Simulation summary

compound, system, functional, remark, result
(111)-oriented copper with 9.1 × 10¹⁴ bromine atoms/cm² added to its bare surface, "recoil ejection of Br from the surface, 2.922 eV primary knock-on atom Br in the topmost position, 1 Br–Cu bond to the slab, directed along the normal toward vacuum, 0.66 nm² cell, 0 K, one simulation", r2SCAN molecular dynamics, -, rise of the Br (at 22.33 fs) 0.57 Å; rise of the Br (at 42.46 fs) 1.01 Å; rise of the Br (at 71.3 fs) 1.53 Å; rise of the Br (at 106.13 fs) 2.04 Å; rise of the Br (at 147.98 fs) 2.53 Å
pristine Si(100) in the p(2×2) buckled-dimer reconstruction after an uptake of 1.7 HBr nm⁻², "recoil ejection of Br from the surface, 5.03 eV primary knock-on atom Br in the topmost position, 1 Br–Si bond to the slab, directed along the normal toward vacuum, 1.18 nm² cell, 0 K, one simulation", r2SCAN molecular dynamics, -, rise of the Br (at 16.19 fs) 0.54 Å; rise of the Br (at 31.59 fs) 1.00 Å; rise of the Br (at 51.39 fs) 1.50 Å; rise of the Br (at 77.79 fs) 2.03 Å; rise of the Br (at 106.39 fs) 2.50 Å; rise of the Br (at 141.59 fs) 3.00 Å
"initially bare monoclinic HfO2(-111), then modified (O replaced by 2 Br: 0.8 per nm²)", "recoil ejection of Br from the surface, single recoil event of 5.881 eV, Br knocked outward at 0° to the surface normal, starting 0.20 Å below the highest atom, 2 Br-Hf bonds to the substrate, 1.31 nm² supercell at 0 K", r2SCAN molecular dynamics, the fragment may still share charge with the slab where its flight was stopped, rise of the Br (at 14.98 fs) 0.55 Å; rise of the Br (at 30.81 fs) 1.09 Å; rise of the Br (at 45.37 fs) 1.53 Å; rise of the Br (at 63.37 fs) 2.03 Å; rise of the Br (at 84.37 fs) 2.54 Å; rise of the Br (at 105.37 fs) 3.01 Å